First-principles data

Tl₂SCl₆ in Fm3̄m, cubic by HSE06 → atomic volume 27.5 A^3/atom